When the V_Si–Br complex in Ni3Si (Pm-3m) (Br at a site neighboring 12 Ni) is calculated with RPBE on rescaled r²SCAN geometries (remark: not checked against measurements; the small cell strains the interstitial, raising its energy), the binding energy of interstitial Br to the vacancy (positive if they attract, without zero-point energy) is 5.81 eV and the binding energy of interstitial Br to the vacancy (positive if they attract, with zero-point energy from r2SCAN) is 5.82 eV.